compound & space group & functional & mass density [g/cm³] & average distance from each atom to its closest neighbor [Å] & lattice parameter a [Å] & b [Å] & c-axis lattice parameter [Å] & mean distance between the copper site and the 8 closest atoms [Å] \\
\hline
CuIn4 & Ccce & GGA-PBE & 7.173 & 2.781 & 6.282 & 12.14 & 6.349 & 2.783 \\